## SrCaCd4Bi4 in P2/m, No. 10, biaxial ε∥ = -3%, (001) plane
PET-MAD-S 1.6 (machine-learned potential) results
E_strain: 12.64 meV atom⁻¹
mean in-plane normal stress in the tension-positive convention: -2.156 GPa